Computed values

tungsten dioxydichloride (WO2Cl2) (Cc, monoclinic), free-standing 2D crystal, 2-layer
functional: HSE12s
E_vac − E_CBM: 5.83 eV

CoAu2CuSn4 (P3m1), (11-20) surface, 10.3 Å film
functional: hybrid DFT (HSE06)
DOS within ~0.2 eV of EF: 0.464 states/eV per atom

TiSn3S7Se (R3m), neutral S interstitial, 24-atom cell, from the pure elements
functional: hybrid DFT (HSE06)
remark: doubtful: it includes the strain energy of another functional's geometry
formation enthalpy: 1.04 eV

TiPtNiZn (I-4m2, tetragonal)
functional: DFT (r2SCAN)
DOS within ~0.4 eV of EF: 0.575 states/eV per atom

Sr2AsCl (11-20) (R-3m, rhombohedral), film 11.1 angstroms in thickness
functional: HISS
E_vac − E_CBM: 2.39 eV

Ni2Sn (P63/mmc, hexagonal)
functional: hybrid DFT (HSE06)
remark: doubtful: it includes the strain energy of another functional's geometry
formation enthalpy: -0.20 eV/atom

Mg2Cd3HgS6 (Cm, monoclinic), Bi_S center (next to 3 Cd and 1 Mg), 1-in-18 replacement
functional: DFT (r2SCAN)
net μ_spin per cell: 1 Bohr magnetons
largest single-site spin moment (m_max): 0.301 Bohr magnetons

sodium hexafluorobismuthate (NaBiF6) (R-3, rhombohedral), F_i (q = 0) center, 32 atoms per supercell, pure elements as reference
functional: DFT (r2SCAN)
formation enthalpy: 0.88 eV

Mg2CdZn2Se5 (100) (I-4m2, tetragonal), film 8.2 angstroms in thickness
functional: hybrid DFT (HSE06)
valence band maximum below the vacuum level: 6.38 eV

La4Sn2O (I4/mmm, tetragonal)
functional: rev-vdW-DF2
remark: doubtful: it includes the strain energy of another functional's geometry
formation enthalpy: -1.40 eV/atom

Si6C5Ge (P-4m2), neutral C vacancy (site 2 of 3), 48-atom cell
functional: DFT (PBEsol)
remark: doubtful: a label or description may not fit the structure that was computed
average outward displacement of the defect's nearest neighbors: -0.258 Å

In6GaBi2 (001) (C2/m, monoclinic), film 7.9 angstroms in thickness
functional: DFT (r2SCAN)
DOS within ~0.2 eV of EF: 0.411 states/eV per atom

Co2TiO4 (Imma), neutral Ti-on-Co antisite (4-fold site), 28-atom cell, from the pure elements
functional: r2SCAN+rVV10
remark: not the ground state
formation enthalpy: -3.98 eV

TaSn2S4Se2 (Cm, monoclinic), free-standing 2D crystal, 2-layer
functional: rVV10
mean NN distance: 2.550 Å
vertical distance between the top and bottom atoms: 9.274 Å
average layer-to-layer distance: 5.966 Å

Cs2AuCdO (010) (P21/m, monoclinic), film 4.9 angstroms in thickness
functional: hybrid DFT (HSE06)
valence band maximum below the vacuum level: 2.95 eV

Cd7S6Se (R3m), neutral H interstitial, 42-atom cell, from the pure elements
functional: r2SCAN+D3(BJ)-ATM
remark: doubtful: it includes the strain energy of another functional's geometry
formation enthalpy: 1.89 eV

Hf2CSi (11-20) (P63/mmc, hexagonal), film 8.1 angstroms in thickness
functional: DFT (PBEsol)
surface energy: 2.46 J/m2

Pb2Sn2Se3Te (Amm2)
functional: TASK
orientationally averaged effective hole mass (harmonic average): 0.131 m_0

La2Pd6B (0001) (R-3m, rhombohedral), film 15.4 angstroms in thickness
functional: HSEsol
WF: 3.94 eV

Sr4NiS6 (R-3c, rhombohedral)
functional: optPBE-vdW
orientationally averaged effective hole mass (harmonic average): 0.727 m_0

Bi6SbAs3Se4 (P1)
functional: DFT (PBEsol)
volumetric mass density: 7.876 g cm⁻³
mean NN distance: 2.779 Å
unit-cell parameter a: 7.576 Å
unit-cell parameter b: 8.164 Å
cell parameter along the c axis: 8.168 Å
Sb–neighbour distance averaged over the 5 closest atoms: 3.072 Å

MnB2TiO6 (R-3, rhombohedral), Li_i (q = 0) center, 40 atoms per supercell, pure elements as reference
functional: DFT (PBEsol)
formation enthalpy: 0.27 eV

Mg2CdHgSe4 (11-20) (P3m1, trigonal), film 10.7 angstroms in thickness
functional: HSEsol
calculated lowest direct band-gap energy E_dir: 2.134 eV

TiW3 (Fm-3m, cubic), Ti_W (q = 0) center (next to 8 W), 32-atom host supercell, W-rich regime
functional: PET-MAD-S 1.6 (machine-learned potential)
formation enthalpy: 0.83 eV